Relaxed structures from a DFT study of the reaction SiHCl2* → SiHCl* + Cl* (decomposition of an adsorbed fragment; the group's Cl moves to a surface Ge atom that is bonded to its site, and its Si atom bonds to a surface Ge atom that is bonded to its site) at neighbouring atoms of two dimers in one row (Ge-SiHCl2 and Ge-H) on otherwise clean Ge(001)-2×1

They can include metastable forms and reference structures, such as a clean host or a free molecule. Learned potentials proposed many of the starting structures, and made any amorphous part.

A slab (Cl2Ge112H34Si), relaxed in r2SCAN+rVV10 with the first 64 atoms held:
149
Lattice="16.001 0 0 0 16.001 0 0 0 25" pbc="T T F"
H 2 0.829 6
H 6 0.829 6
H 10.001 0.829 6
H 14.001 0.829 6
H 2 3.171 6
H 6 3.171 6
H 10.001 3.171 6
H 14.001 3.171 6
H 2 4.829 6
H 6 4.829 6
H 10.001 4.829 6
H 14.001 4.829 6
H 2 7.171 6
H 6 7.171 6
H 10.001 7.171 6
H 14.001 7.171 6
H 2 8.83 6
H 6 8.83 6
H 10.001 8.83 6
H 14.001 8.83 6
H 2 11.172 6
H 6 11.172 6
H 10.001 11.172 6
H 14.001 11.172 6
H 2 12.83 6
H 6 12.83 6
H 10.001 12.83 6
H 14.001 12.83 6
H 2 15.172 6
H 6 15.172 6
H 10.001 15.172 6
H 14.001 15.172 6
Ge 2 2 7
Ge 6 2 7
Ge 10.001 2 7
Ge 14.001 2 7
Ge 2 6 7
Ge 6 6 7
Ge 10.001 6 7
Ge 14.001 6 7
Ge 2 10.001 7
Ge 6 10.001 7
Ge 10.001 10.001 7
Ge 14.001 10.001 7
Ge 2 14.001 7
Ge 6 14.001 7
Ge 10.001 14.001 7
Ge 14.001 14.001 7
Ge 0 2 8.414
Ge 4 2 8.414
Ge 8.001 2 8.414
Ge 12.001 2 8.414
Ge 0 6 8.414
Ge 4 6 8.414
Ge 8.001 6 8.414
Ge 12.001 6 8.414
Ge 0 10.001 8.414
Ge 4 10.001 8.414
Ge 8.001 10.001 8.414
Ge 12.001 10.001 8.414
Ge 0 14.001 8.414
Ge 4 14.001 8.414
Ge 8.001 14.001 8.414
Ge 12.001 14.001 8.414
Ge 4.02 0 9.826
Ge 7.942 0 9.825
Ge 12.016 0.002 9.824
Ge 15.943 0 9.821
Ge 4.051 3.995 9.813
Ge 7.996 4 9.824
Ge 12.052 4.005 9.837
Ge 15.989 3.998 9.823
Ge 4.013 7.999 9.825
Ge 7.946 8.001 9.823
Ge 12.027 7.999 9.826
Ge 15.945 7.999 9.823
Ge 4.049 12.007 9.812
Ge 7.991 12.002 9.822
Ge 12.043 11.994 9.836
Ge 15.992 12.003 9.82
Ge 1.972 0 11.142
Ge 2.03 4.004 11.148
Ge 9.983 7.998 11.145
Ge 2.029 11.998 11.149
Ge 9.976 15.999 11.148
Ge 10.021 4.026 11.184
Ge 1.97 7.999 11.152
Ge 10.013 11.979 11.183
Ge 13.977 0.005 11.323
Ge 6.022 3.975 11.292
Ge 14.035 3.996 11.326
Ge 5.976 8.003 11.319
Ge 13.983 7.991 11.335
Ge 6.016 12.034 11.292
Ge 14.03 12.004 11.313
Ge 5.977 15.999 11.335
Ge 2.001 2 12.53
Ge 9.998 2.001 12.544
Ge 2.001 6 12.547
Ge 2 9.999 12.544
Ge 2 14.002 12.534
Ge 9.955 14 12.532
Ge 10.038 6.046 12.577
Ge 9.995 9.956 12.564
Ge 5.98 5.963 12.728
Ge 5.978 10.042 12.724
Ge 6 2.002 12.79
Ge 14.009 1.997 12.792
Ge 14.02 5.981 12.794
Ge 14.044 10.014 12.77
Ge 6.012 14.006 12.798
Ge 14.019 14.001 12.774
Ge 0.095 1.872 14.13
Ge 8.083 1.857 14.143
Ge 3.913 2.13 14.125
Ge 11.921 2.136 14.131
Ge 3.939 5.858 14.113
Ge 11.929 5.87 14.125
Ge 8.039 6.01 14.073
Ge 8.037 10.023 14.055
Ge 11.938 10.032 14.057
Ge 3.937 10.145 14.109
Ge 3.918 13.872 14.122
Ge 11.914 13.961 14.081
Ge 0.092 14.129 14.134
Ge 8.105 14.104 14.128
Ge 0.095 6.136 14.151
Ge 0.099 9.86 14.154
Ge 10.966 0.041 14.927
Ge 0.995 4.003 14.918
Ge 3.074 8.002 14.872
Ge 0.993 11.997 14.918
Ge 3.017 15.999 14.912
Ge 9.038 3.951 14.956
Ge 8.684 12.03 15.306
Ge 11.808 7.974 15.373
Ge 11.206 11.989 15.373
Ge 7.981 8.022 15.453
Ge 0.626 0.002 15.746
Ge 3.391 4.001 15.741
Ge 3.39 12.002 15.736
Ge 8.582 15.979 15.747
Ge 11.434 4.004 15.753
Ge 0.695 7.996 15.762
Cl 13.548 8.004 16.747
Si 9.905 8.075 16.83
H 8.176 11.982 16.758
H 9.977 9.309 17.658
Cl 9.943 6.463 18.126

A slab (Cl2Ge112H34Si), relaxed in r2SCAN+rVV10 with the first 64 atoms held:
149
Lattice="16.001 0 0 0 16.001 0 0 0 25" pbc="T T F"
H 2 0.829 6
H 6 0.829 6
H 10.001 0.829 6
H 14.001 0.829 6
H 2 3.171 6
H 6 3.171 6
H 10.001 3.171 6
H 14.001 3.171 6
H 2 4.829 6
H 6 4.829 6
H 10.001 4.829 6
H 14.001 4.829 6
H 2 7.171 6
H 6 7.171 6
H 10.001 7.171 6
H 14.001 7.171 6
H 2 8.83 6
H 6 8.83 6
H 10.001 8.83 6
H 14.001 8.83 6
H 2 11.172 6
H 6 11.172 6
H 10.001 11.172 6
H 14.001 11.172 6
H 2 12.83 6
H 6 12.83 6
H 10.001 12.83 6
H 14.001 12.83 6
H 2 15.172 6
H 6 15.172 6
H 10.001 15.172 6
H 14.001 15.172 6
Ge 2 2 7
Ge 6 2 7
Ge 10.001 2 7
Ge 14.001 2 7
Ge 2 6 7
Ge 6 6 7
Ge 10.001 6 7
Ge 14.001 6 7
Ge 2 10.001 7
Ge 6 10.001 7
Ge 10.001 10.001 7
Ge 14.001 10.001 7
Ge 2 14.001 7
Ge 6 14.001 7
Ge 10.001 14.001 7
Ge 14.001 14.001 7
Ge 0 2 8.414
Ge 4 2 8.414
Ge 8.001 2 8.414
Ge 12.001 2 8.414
Ge 0 6 8.414
Ge 4 6 8.414
Ge 8.001 6 8.414
Ge 12.001 6 8.414
Ge 0 10.001 8.414
Ge 4 10.001 8.414
Ge 8.001 10.001 8.414
Ge 12.001 10.001 8.414
Ge 0 14.001 8.414
Ge 4 14.001 8.414
Ge 8.001 14.001 8.414
Ge 12.001 14.001 8.414
Ge 4.029 0.006 9.836
Ge 7.952 -0.001 9.845
Ge 11.994 0.007 9.841
Ge 15.943 0.005 9.819
Ge 4.056 3.991 9.814
Ge 7.989 3.991 9.823
Ge 12.075 3.984 9.812
Ge 15.991 3.999 9.825
Ge 4.017 8.006 9.817
Ge 7.96 8.008 9.827
Ge 12.05 8.017 9.799
Ge 15.96 8.001 9.815
Ge 4.055 11.998 9.83
Ge 7.956 11.999 9.818
Ge 12.021 11.992 9.838
Ge 15.979 12.001 9.824
Ge 1.971 0.004 11.141
Ge 10.048 3.944 11.12
Ge 2.035 4.002 11.146
Ge 1.979 7.994 11.147
Ge 10.029 8.009 11.113
Ge 2.02 12 11.15
Ge 9.969 0.033 11.219
Ge 9.97 11.969 11.167
Ge 13.969 0.031 11.314
Ge 6.015 3.975 11.308
Ge 14.035 4.003 11.324
Ge 5.973 8.006 11.31
Ge 13.996 7.988 11.306
Ge 14.006 12.001 11.317
Ge 5.987 0.026 11.363
Ge 6.018 12.001 11.351
Ge 10.125 5.979 12.382
Ge 1.985 1.999 12.534
Ge 2.021 5.999 12.544
Ge 1.988 9.997 12.533
Ge 1.992 14.005 12.532
Ge 9.912 13.97 12.541
Ge 9.911 9.97 12.569
Ge 9.917 2.034 12.655
Ge 5.985 5.988 12.714
Ge 14.036 14.018 12.747
Ge 13.973 2.014 12.804
Ge 14.009 6.003 12.778
Ge 5.974 9.979 12.809
Ge 14.031 9.993 12.758
Ge 5.984 14.014 12.804
Ge 6.021 2.029 12.858
Ge 8.183 5.978 13.765
Ge 0.067 1.872 14.124
Ge 3.896 2.137 14.131
Ge 3.943 5.858 14.136
Ge 11.907 5.851 14.057
Ge 0.089 6.127 14.115
Ge 0.086 9.852 14.142
Ge 11.919 9.955 14.052
Ge 3.888 10.119 14.133
Ge 3.895 13.877 14.132
Ge 0.086 14.137 14.134
Ge 11.942 14.118 14.07
Ge 11.904 2.261 14.177
Ge 8.036 9.902 14.209
Ge 8.06 14.147 14.15
Ge 8.068 2.052 14.318
Ge 2.999 0.01 14.92
Ge 10.9 0.18 14.935
Ge 0.975 3.999 14.904
Ge 3.02 7.976 14.922
Ge 0.97 11.995 14.911
Ge 11.07 12.043 14.939
Ge 11.201 7.897 15.215
Ge 8.593 12.036 15.32
Ge 8.846 4.249 15.377
Ge 8.703 7.761 15.362
Ge 0.604 0.01 15.748
Ge 3.358 3.998 15.749
Ge 3.359 12 15.741
Ge 8.552 0.025 15.773
Ge 11.402 4.123 15.798
Ge 0.62 7.976 15.756
H 8.385 12.042 16.844
Si 8.107 5.985 16.963
Cl 6.042 6.073 17.195
Cl 11.998 7.963 17.262
H 8.657 6.056 18.345

A slab (Cl2Ge112H34Si), relaxed in r2SCAN+rVV10 with the first 64 atoms held:
149
Lattice="16.001 0 0 0 16.001 0 0 0 25" pbc="T T F"
H 2 0.829 6
H 6 0.829 6
H 10.001 0.829 6
H 14.001 0.829 6
H 2 3.171 6
H 6 3.171 6
H 10.001 3.171 6
H 14.001 3.171 6
H 2 4.829 6
H 6 4.829 6
H 10.001 4.829 6
H 14.001 4.829 6
H 2 7.171 6
H 6 7.171 6
H 10.001 7.171 6
H 14.001 7.171 6
H 2 8.83 6
H 6 8.83 6
H 10.001 8.83 6
H 14.001 8.83 6
H 2 11.172 6
H 6 11.172 6
H 10.001 11.172 6
H 14.001 11.172 6
H 2 12.83 6
H 6 12.83 6
H 10.001 12.83 6
H 14.001 12.83 6
H 2 15.172 6
H 6 15.172 6
H 10.001 15.172 6
H 14.001 15.172 6
Ge 2 2 7
Ge 6 2 7
Ge 10.001 2 7
Ge 14.001 2 7
Ge 2 6 7
Ge 6 6 7
Ge 10.001 6 7
Ge 14.001 6 7
Ge 2 10.001 7
Ge 6 10.001 7
Ge 10.001 10.001 7
Ge 14.001 10.001 7
Ge 2 14.001 7
Ge 6 14.001 7
Ge 10.001 14.001 7
Ge 14.001 14.001 7
Ge 0 2 8.414
Ge 4 2 8.414
Ge 8.001 2 8.414
Ge 12.001 2 8.414
Ge 0 6 8.414
Ge 4 6 8.414
Ge 8.001 6 8.414
Ge 12.001 6 8.414
Ge 0 10.001 8.414
Ge 4 10.001 8.414
Ge 8.001 10.001 8.414
Ge 12.001 10.001 8.414
Ge 0 14.001 8.414
Ge 4 14.001 8.414
Ge 8.001 14.001 8.414
Ge 12.001 14.001 8.414
Ge 4.022 0.002 9.826
Ge 12.019 -0.001 9.821
Ge 15.947 0.002 9.82
Ge 4.06 3.999 9.822
Ge 7.985 3.997 9.824
Ge 12.05 3.999 9.827
Ge 15.986 3.999 9.827
Ge 4.019 7.999 9.825
Ge 7.958 8.006 9.838
Ge 12.027 8.005 9.824
Ge 15.949 7.998 9.821
Ge 4.051 12.002 9.818
Ge 7.965 12.001 9.812
Ge 12.043 12 9.818
Ge 15.986 12.002 9.82
Ge 7.952 15.999 9.834
Ge 1.973 0.006 11.145
Ge 2.033 4.001 11.147
Ge 1.974 7.994 11.148
Ge 2.024 12.003 11.147
Ge 10.004 11.987 11.13
Ge 9.995 0.02 11.161
Ge 10.019 4.007 11.155
Ge 10.005 7.984 11.172
Ge 5.976 0.014 11.335
Ge 13.976 0.02 11.316
Ge 6.025 3.987 11.323
Ge 14.023 3.992 11.323
Ge 5.979 7.99 11.331
Ge 13.982 7.974 11.324
Ge 6.011 12.014 11.32
Ge 14.015 12.003 11.307
Ge 1.999 2.002 12.54
Ge 2.001 5.998 12.546
Ge 10.018 6.005 12.549
Ge 1.995 9.999 12.529
Ge 9.953 10.009 12.543
Ge 1.994 14.005 12.532
Ge 9.926 13.982 12.503
Ge 9.965 2.009 12.558
Ge 6.015 2.005 12.815
Ge 13.981 2 12.801
Ge 6.003 5.982 12.781
Ge 13.979 5.975 12.795
Ge 5.966 10.005 12.764
Ge 14.039 10.003 12.75
Ge 5.985 14.014 12.785
Ge 14.03 14.007 12.752
Ge 0.077 1.874 14.126
Ge 3.916 2.136 14.135
Ge 11.898 2.193 14.148
Ge 11.879 5.821 14.126
Ge 3.924 5.857 14.138
Ge 8.113 5.958 14.083
Ge 0.072 6.117 14.122
Ge 0.091 9.865 14.131
Ge 11.94 9.931 14.062
Ge 8.046 9.978 14.102
Ge 3.898 10.128 14.128
Ge 3.903 13.879 14.125
Ge 11.922 14.042 14.057
Ge 0.086 14.138 14.133
Ge 8.072 14.135 14.107
Ge 8.106 1.931 14.153
Ge 3.009 0.01 14.918
Ge 10.893 0.104 14.906
Ge 0.985 3.998 14.919
Ge 3.016 7.987 14.913
Ge 0.979 12.002 14.911
Ge 11.07 11.985 15.02
Ge 8.872 3.97 15.33
Ge 8.578 12.048 15.286
Ge 11.707 7.911 15.375
Ge 8.266 7.965 15.458
Ge 0.615 0.009 15.746
Ge 8.533 0.005 15.726
Ge 0.614 7.985 15.741
Ge 3.369 12.005 15.739
Ge 3.377 3.996 15.76
Ge 11.407 4.013 15.826
H 8.267 12.039 16.789
Si 10.029 8.014 17.006
Cl 7.839 4.061 17.283
H 10.04 6.855 17.928
Cl 10.107 9.758 18.106

A slab (Cl2Ge112H34Si), relaxed in r2SCAN+rVV10 with the first 64 atoms held:
149
Lattice="16.001 0 0 0 16.001 0 0 0 25" pbc="T T F"
H 2 0.829 6
H 6 0.829 6
H 10.001 0.829 6
H 14.001 0.829 6
H 2 3.171 6
H 6 3.171 6
H 10.001 3.171 6
H 14.001 3.171 6
H 2 4.829 6
H 6 4.829 6
H 10.001 4.829 6
H 14.001 4.829 6
H 2 7.171 6
H 6 7.171 6
H 10.001 7.171 6
H 14.001 7.171 6
H 2 8.83 6
H 6 8.83 6
H 10.001 8.83 6
H 14.001 8.83 6
H 2 11.172 6
H 6 11.172 6
H 10.001 11.172 6
H 14.001 11.172 6
H 2 12.83 6
H 6 12.83 6
H 10.001 12.83 6
H 14.001 12.83 6
H 2 15.172 6
H 6 15.172 6
H 10.001 15.172 6
H 14.001 15.172 6
Ge 2 2 7
Ge 6 2 7
Ge 10.001 2 7
Ge 14.001 2 7
Ge 2 6 7
Ge 6 6 7
Ge 10.001 6 7
Ge 14.001 6 7
Ge 2 10.001 7
Ge 6 10.001 7
Ge 10.001 10.001 7
Ge 14.001 10.001 7
Ge 2 14.001 7
Ge 6 14.001 7
Ge 10.001 14.001 7
Ge 14.001 14.001 7
Ge 0 2 8.414
Ge 4 2 8.414
Ge 8.001 2 8.414
Ge 12.001 2 8.414
Ge 0 6 8.414
Ge 4 6 8.414
Ge 8.001 6 8.414
Ge 12.001 6 8.414
Ge 0 10.001 8.414
Ge 4 10.001 8.414
Ge 8.001 10.001 8.414
Ge 12.001 10.001 8.414
Ge 0 14.001 8.414
Ge 4 14.001 8.414
Ge 8.001 14.001 8.414
Ge 12.001 14.001 8.414
Ge 4.021 0.002 9.826
Ge 12.02 -0.001 9.82
Ge 15.947 0.003 9.82
Ge 4.06 3.999 9.823
Ge 7.984 3.998 9.824
Ge 12.05 4 9.828
Ge 15.984 4 9.83
Ge 4.019 7.998 9.825
Ge 7.959 8.006 9.84
Ge 12.027 8.004 9.825
Ge 15.949 7.997 9.821
Ge 4.05 12.003 9.817
Ge 7.965 12.001 9.812
Ge 12.045 12 9.817
Ge 15.988 12.002 9.818
Ge 7.951 15.999 9.833
Ge 1.973 0.006 11.145
Ge 2.032 4.001 11.147
Ge 1.974 7.994 11.148
Ge 2.024 12.003 11.146
Ge 10.005 11.993 11.127
Ge 9.995 0.021 11.157
Ge 10.019 4.011 11.155
Ge 10.006 7.981 11.177
Ge 5.976 0.013 11.335
Ge 13.977 0.022 11.316
Ge 6.024 3.989 11.325
Ge 14.02 3.994 11.328
Ge 5.979 7.988 11.331
Ge 13.983 7.969 11.325
Ge 6.009 12.016 11.318
Ge 14.018 12.006 11.303
Ge 1.998 2.002 12.542
Ge 9.967 2.01 12.55
Ge 1.999 5.998 12.546
Ge 1.996 10 12.528
Ge 9.956 10.015 12.537
Ge 1.994 14.005 12.532
Ge 9.924 13.987 12.502
Ge 10.017 6.004 12.561
Ge 14.047 10.003 12.739
Ge 6.014 2.004 12.813
Ge 13.978 2.001 12.803
Ge 6.003 5.983 12.787
Ge 13.969 5.975 12.807
Ge 5.959 10.007 12.758
Ge 5.984 14.013 12.786
Ge 14.031 14.009 12.75
Ge 11.951 9.928 14.047
Ge 0.075 1.874 14.126
Ge 8.109 1.927 14.138
Ge 3.916 2.136 14.136
Ge 11.892 2.195 14.148
Ge 3.922 5.856 14.139
Ge 8.111 5.945 14.098
Ge 0.07 6.117 14.124
Ge 0.092 9.865 14.129
Ge 8.042 9.98 14.086
Ge 3.897 10.128 14.128
Ge 3.902 13.879 14.126
Ge 11.923 14.042 14.053
Ge 0.086 14.138 14.133
Ge 8.072 14.134 14.11
Ge 11.871 5.821 14.152
Ge 3.009 0.01 14.919
Ge 10.89 0.101 14.902
Ge 0.985 3.997 14.92
Ge 3.014 7.986 14.914
Ge 0.978 12.002 14.91
Ge 11.08 11.98 15.003
Ge 8.859 3.951 15.344
Ge 8.589 12.04 15.276
Ge 11.704 7.927 15.383
Ge 8.295 7.971 15.44
Ge 0.614 0.01 15.747
Ge 8.531 0.009 15.723
Ge 0.612 7.986 15.741
Ge 3.368 12.006 15.74
Ge 3.377 3.995 15.762
Ge 11.399 4.003 15.848
H 8.301 12.011 16.786
Si 10.029 8.206 16.997
Cl 7.758 3.966 17.256
H 10.048 9.559 17.612
Cl 10.069 6.767 18.452

A slab (Cl2Ge112H36Si), relaxed in r2SCAN+rVV10 with the first 64 atoms held:
151
Lattice="16.001 0 0 0 16.001 0 0 0 25" pbc="T T F"
H 2 0.829 6
H 6 0.829 6
H 10.001 0.829 6
H 14.001 0.829 6
H 2 3.171 6
H 6 3.171 6
H 10.001 3.171 6
H 14.001 3.171 6
H 2 4.829 6
H 6 4.829 6
H 10.001 4.829 6
H 14.001 4.829 6
H 2 7.171 6
H 6 7.171 6
H 10.001 7.171 6
H 14.001 7.171 6
H 2 8.83 6
H 6 8.83 6
H 10.001 8.83 6
H 14.001 8.83 6
H 2 11.172 6
H 6 11.172 6
H 10.001 11.172 6
H 14.001 11.172 6
H 2 12.83 6
H 6 12.83 6
H 10.001 12.83 6
H 14.001 12.83 6
H 2 15.172 6
H 6 15.172 6
H 10.001 15.172 6
H 14.001 15.172 6
Ge 2 2 7
Ge 6 2 7
Ge 10.001 2 7
Ge 14.001 2 7
Ge 2 6 7
Ge 6 6 7
Ge 10.001 6 7
Ge 14.001 6 7
Ge 2 10.001 7
Ge 6 10.001 7
Ge 10.001 10.001 7
Ge 14.001 10.001 7
Ge 2 14.001 7
Ge 6 14.001 7
Ge 10.001 14.001 7
Ge 14.001 14.001 7
Ge 0 2 8.414
Ge 4 2 8.414
Ge 8.001 2 8.414
Ge 12.001 2 8.414
Ge 0 6 8.414
Ge 4 6 8.414
Ge 8.001 6 8.414
Ge 12.001 6 8.414
Ge 0 10.001 8.414
Ge 4 10.001 8.414
Ge 8.001 10.001 8.414
Ge 12.001 10.001 8.414
Ge 0 14.001 8.414
Ge 4 14.001 8.414
Ge 8.001 14.001 8.414
Ge 12.001 14.001 8.414
Ge 4.027 0.004 9.84
Ge 7.945 0.003 9.836
Ge 11.993 0.008 9.836
Ge 15.939 0.001 9.823
Ge 4.054 3.991 9.813
Ge 7.98 3.994 9.813
Ge 12.071 3.986 9.804
Ge 15.995 3.997 9.822
Ge 4.016 8.008 9.819
Ge 7.956 8.005 9.819
Ge 12.044 8.016 9.8
Ge 15.957 8.004 9.818
Ge 4.062 11.998 9.833
Ge 7.977 11.999 9.829
Ge 12.024 11.992 9.842
Ge 15.978 12.001 9.831
Ge 1.969 -0.002 11.145
Ge 2.034 4.001 11.149
Ge 10.039 3.959 11.1
Ge 1.978 8 11.149
Ge 10.013 8.041 11.101
Ge 2.025 12.001 11.15
Ge 9.959 0.022 11.194
Ge 9.989 11.978 11.191
Ge 13.962 0.002 11.322
Ge 6.014 3.975 11.307
Ge 14.031 3.995 11.312
Ge 5.977 8.017 11.309
Ge 13.991 8.012 11.31
Ge 14.005 11.997 11.331
Ge 5.99 0.01 11.366
Ge 6.031 12 11.352
Ge 10.106 6 12.349
Ge 1.988 1.998 12.534
Ge 2.026 6.001 12.541
Ge 1.993 10 12.539
Ge 1.993 14.003 12.54
Ge 9.948 14.004 12.54
Ge 9.922 2.035 12.592
Ge 9.954 9.962 12.58
Ge 5.978 5.995 12.705
Ge 14.053 6.003 12.746
Ge 6.015 2.019 12.846
Ge 13.998 2.002 12.786
Ge 5.998 9.987 12.821
Ge 14.001 9.998 12.796
Ge 6.01 14.003 12.821
Ge 14.002 14.005 12.784
Ge 8.177 5.994 13.756
Ge 11.93 5.981 13.974
Ge 0.076 1.864 14.134
Ge 3.897 2.128 14.131
Ge 11.891 2.063 14.11
Ge 3.944 5.862 14.135
Ge 0.104 6.128 14.123
Ge 0.084 9.857 14.142
Ge 11.879 10.016 14.09
Ge 3.902 10.124 14.134
Ge 3.908 13.868 14.137
Ge 11.888 13.97 14.089
Ge 0.08 14.125 14.138
Ge 8.077 9.942 14.205
Ge 8.108 14.093 14.153
Ge 8.086 1.989 14.27
Ge 0.983 3.994 14.905
Ge 3.027 7.985 14.921
Ge 0.978 11.992 14.921
Ge 3.005 15.997 14.922
Ge 10.899 0.017 14.985
Ge 11.222 7.945 15.233
Ge 11.21 4.087 15.321
Ge 8.724 7.775 15.347
Ge 8.712 4.218 15.356
Ge 8.702 12.024 15.37
Ge 11.198 11.992 15.368
Ge 3.367 3.996 15.746
Ge 3.368 11.996 15.749
Ge 0.628 7.985 15.757
Ge 0.611 15.997 15.751
Ge 8.539 15.999 15.775
H 11.811 4.117 16.735
H 8.231 12.035 16.834
H 11.78 12.014 16.789
Si 8.158 6.01 16.958
Cl 6.1 6.053 17.231
Cl 12.005 7.837 17.284
H 8.745 6.015 18.326

A slab (Cl2Ge112H34Si), relaxed in r2SCAN+rVV10 with the first 64 atoms held:
149
Lattice="16.001 0 0 0 16.001 0 0 0 25" pbc="T T F"
H 2 0.829 6
H 6 0.829 6
H 10.001 0.829 6
H 14.001 0.829 6
H 2 3.171 6
H 6 3.171 6
H 10.001 3.171 6
H 14.001 3.171 6
H 2 4.829 6
H 6 4.829 6
H 10.001 4.829 6
H 14.001 4.829 6
H 2 7.171 6
H 6 7.171 6
H 10.001 7.171 6
H 14.001 7.171 6
H 2 8.83 6
H 6 8.83 6
H 10.001 8.83 6
H 14.001 8.83 6
H 2 11.172 6
H 6 11.172 6
H 10.001 11.172 6
H 14.001 11.172 6
H 2 12.83 6
H 6 12.83 6
H 10.001 12.83 6
H 14.001 12.83 6
H 2 15.172 6
H 6 15.172 6
H 10.001 15.172 6
H 14.001 15.172 6
Ge 2 2 7
Ge 6 2 7
Ge 10.001 2 7
Ge 14.001 2 7
Ge 2 6 7
Ge 6 6 7
Ge 10.001 6 7
Ge 14.001 6 7
Ge 2 10.001 7
Ge 6 10.001 7
Ge 10.001 10.001 7
Ge 14.001 10.001 7
Ge 2 14.001 7
Ge 6 14.001 7
Ge 10.001 14.001 7
Ge 14.001 14.001 7
Ge 0 2 8.414
Ge 4 2 8.414
Ge 8.001 2 8.414
Ge 12.001 2 8.414
Ge 0 6 8.414
Ge 4 6 8.414
Ge 8.001 6 8.414
Ge 12.001 6 8.414
Ge 0 10.001 8.414
Ge 4 10.001 8.414
Ge 8.001 10.001 8.414
Ge 12.001 10.001 8.414
Ge 0 14.001 8.414
Ge 4 14.001 8.414
Ge 8.001 14.001 8.414
Ge 12.001 14.001 8.414
Ge 4.028 0.004 9.838
Ge 7.947 0.004 9.838
Ge 11.99 0.008 9.84
Ge 15.94 0.001 9.822
Ge 4.053 3.991 9.813
Ge 7.98 3.994 9.814
Ge 12.072 3.985 9.805
Ge 15.995 3.997 9.821
Ge 4.014 8.008 9.816
Ge 7.956 8.005 9.82
Ge 12.042 8.016 9.802
Ge 15.957 8.004 9.816
Ge 4.063 11.998 9.833
Ge 7.977 12 9.83
Ge 12.025 11.992 9.843
Ge 15.978 12.001 9.83
Ge 1.97 0 11.143
Ge 2.034 4.001 11.148
Ge 10.039 3.956 11.102
Ge 1.978 8 11.148
Ge 10.014 8.045 11.11
Ge 2.026 12.002 11.148
Ge 9.96 0.024 11.206
Ge 9.991 11.983 11.195
Ge 13.964 0.001 11.319
Ge 6.012 3.974 11.307
Ge 14.033 3.994 11.311
Ge 5.971 8.019 11.304
Ge 13.991 8.011 11.308
Ge 14.007 11.996 11.33
Ge 5.988 0.011 11.362
Ge 6.031 12 11.354
Ge 10.1 5.994 12.351
Ge 1.988 1.998 12.532
Ge 2.024 6.001 12.54
Ge 1.992 10.001 12.537
Ge 1.994 14.004 12.538
Ge 9.914 2.047 12.611
Ge 9.947 9.975 12.59
Ge 9.939 14 12.556
Ge 5.97 5.998 12.698
Ge 14.054 6.001 12.744
Ge 6.013 2.017 12.846
Ge 14.004 2 12.782
Ge 5.996 9.983 12.819
Ge 14.004 9.997 12.793
Ge 6.007 14.006 12.82
Ge 14.006 14.003 12.781
Ge 8.165 6.001 13.752
Ge 11.937 5.964 13.98
Ge 0.078 1.861 14.133
Ge 3.895 2.127 14.13
Ge 11.907 2.064 14.116
Ge 3.942 5.861 14.134
Ge 0.103 6.126 14.121
Ge 0.084 9.854 14.14
Ge 11.889 10.02 14.095
Ge 3.9 10.122 14.132
Ge 3.907 13.867 14.135
Ge 11.904 13.951 14.099
Ge 0.082 14.124 14.134
Ge 8.066 9.939 14.213
Ge 8.094 14.102 14.162
Ge 8.072 1.983 14.281
Ge 0.981 3.992 14.906
Ge 3.024 7.984 14.92
Ge 0.977 11.99 14.918
Ge 3.003 15.995 14.92
Ge 10.917 0.009 14.964
Ge 11.226 7.939 15.22
Ge 11.21 4.076 15.349
Ge 8.728 7.773 15.346
Ge 8.688 4.22 15.351
Ge 8.684 12.026 15.374
Ge 11.203 11.987 15.405
Ge 3.367 3.995 15.745
Ge 3.367 11.995 15.746
Ge 0.625 7.983 15.756
Ge 0.609 15.994 15.75
Ge 8.555 15.999 15.782
H 8.197 12.036 16.833
Si 8.147 6.012 16.956
Cl 6.091 6.076 17.238
Cl 12.011 7.834 17.271
H 8.741 6.014 18.321
